First-principles data

Q: What does r²SCAN give for H interstitial in amorphous In-W-O (In:W = 14:1) (156-atom sample no. 6, Fermi level at the conduction band minimum, against ½H2) (remark: a learned potential made the glass; not checked against measurements; the trap may ionise in a larger cell; includes a lasting rearrangement of the glass)?
A: The defect formation energy at the lowest-energy site (q = -1, OH beside two trapped electrons) is 0.59 eV.